1. Pr2CoAlO6 (R-3): r2SCAN, at 300 K with vibrations volume at 300 K with vibrations by r2SCAN 10.88 Å³ per atom
2. trigonal Au2LaCaGe2 (P-3m1): r2SCAN, at 300 K with vibrations volume at 300 K with vibrations by r2SCAN 23.46 Å³ per atom
3. rhombohedral TiNa2TeO6 (R3): r2SCAN, at 300 K with vibrations volume at 300 K with vibrations by r2SCAN 12.58 Å³ per atom
4. GdBiSc2O6 (Pmn21): r2SCAN, at 300 K with vibrations volume at 300 K with vibrations by r2SCAN 12.94 Å³ per atom